DFT results

DFT-PBEsol predicts that a nanosheet of TaZrHfS6 (+1.2% biaxial strain in its plane) has a density of states within about 0.2 eV of the Fermi energy of 0.335 states/eV per atom, a strain energy of 3.078 meV/atom and a mean in-plane 2D stress (positive = tensile) of 1.182 N/m. DFT-PBEsol predicts that tetragonal AgNiRhW in P4mm has a density of states within about 0.2 eV of the Fermi energy of 1.272 states/eV per atom and an average vF of 2.584 10⁵ m/s. DFT (LDA) gives cubic TaZrSr2O6 in Fm-3m (-1% uniaxial strain along [110]) a density of states within about 0.2 eV of the Fermi energy of 0.189 states/eV per atom. MACE-MPA-0 (machine-learned potential) predicts that hexagonal GaMn4C2As in P-6m2 has a B0 of 76 GPa. PBEsol+DMFT predicts that AlB2-type CrB2 in P6/mmm has a highest long-lived on-site d-electron moment in the paramagnetic (PM) phase of 0.810 Bohr magnetons, a largest instantaneous d-shell magnetic moment of 2.030 Bohr magnetons and an effective mass enhancement of 1.964. HSE06@PBE gives hexagonal BiK3 in P6_3/mmc (at 1 GPa) a theoretical E_gap of 0.7 eV. GW (G₀W₀@HSE06) predicts that tetragonal AlGaSc2N4 in I-4 has a theoretical E_gap of 4.2 eV. DFT-PBEsol predicts that trigonal Ni6MnTiSc4 in P-3m1 has a ΔEf of -0.4 eV atom⁻¹. DFT-PBEsol predicts that trigonal Mn2PbF6 in P-31m (on the lattice of PbCo2F6) has a largest atomic spin magnetic moment of 4.516 Bohr magnetons. DFT-r2SCAN predicts that tetragonal Al4PtNiIr4Mn2Ti4 in I-42m has a V/N of 14 Å3/atom. DFT-PBEsol gives tetragonal SnNb2 in I4/mmm a B0 of 166 GPa. DFT-PBEsol gives orthorhombic Al3Ni in Pmmm (-1.6% biaxial strain in the (001) plane) a density of states within about 0.2 eV of the Fermi energy of 0.376 states/eV per atom, an average vF of 7.992 10⁵ m/s and a ⟨σ∥⟩ (tension positive) of -2.024 GPa.